- Mo3Si (space group Pm-3n), dissolved Be, rich limits set by the pure elements or spontaneous vacancies, ignoring other compounds: PBEsol on r2SCAN geometries (remark: not checked against measurements) equilibrium activation energy for diffusion by the interstitial mechanism, relative to its most stable site (Mo-rich limit) 5.00 eV, equilibrium activation energy for diffusion by the interstitial mechanism, relative to its most stable site (Si-rich limit) 3.62 eV
- MoP (space group P-6m2), dissolved Fe, rich limits set by the pure elements or spontaneous vacancies, ignoring other compounds: PBEsol on r2SCAN geometries (remark: not checked against measurements) equilibrium activation energy for diffusion by the interstitial mechanism, relative to its most stable site (Mo-rich limit) 3.49 eV, equilibrium activation energy for diffusion by the interstitial mechanism, relative to its most stable site (P-rich limit) 5.02 eV
- ruthenium monosilicide (space group Pm-3m), Zn impurity, chemical potentials bounded by the elemental phases or spontaneous vacancy formation, competing compounds not considered: r²SCAN (remark: not checked against measurements) equilibrium activation energy for diffusion by the interstitial mechanism, relative to its most stable site (Ru-rich limit) 7.73 eV, equilibrium activation energy for diffusion by the interstitial mechanism, relative to its most stable site (Si-rich limit) 7.46 eV
- ZrB2 (space group P6/mmm), dissolved Pd, rich limits set by the pure elements or spontaneous vacancies, ignoring other compounds: RPBE on r2SCAN geometries (remark: not checked against measurements; may not be converged with the cell's size; this route is in doubt) equilibrium activation energy for diffusion by the interstitial mechanism, relative to its most stable site (Zr-rich limit) 8.32 eV, equilibrium activation energy for diffusion by the interstitial mechanism, relative to its most stable site (B-rich limit) 8.92 eV